Computed values

Task: estimate the transition-state theory on optB88-vdW//r2SCAN+rVV10 result for the reaction N-H* + Ru(EtCp)2 → N-Ru(EtCp)* + EtCpH (Ru(EtCp)2 = bis(ethylcyclopentadienyl)ruthenium) on aminated m-HfO2(001) slab carrying bridge-bonded NH2 (3.8 nm⁻²) and bridge-bonded OH (3.8 nm⁻²) (1.06 nm² slab cell, gas phase at 10 Pa) (remark: r2SCAN+rVV10 missed its lab check on sticking probabilities; crowded by its periodic images; the slab has a lower form; with estimated vibrations).
Answer: log10 of the site-normalized net reaction rate in s⁻¹ at 150 °C, with competing channels neglected -16.4, log10 of the site-normalized net reaction rate in s⁻¹ at 250 °C, with competing channels neglected -13.4, log10 of the site-normalized net reaction rate in s⁻¹ at 350 °C, with competing channels neglected -11.4 and log10 of the site-normalized net reaction rate in s⁻¹ at 450 °C, with competing channels neglected -9.9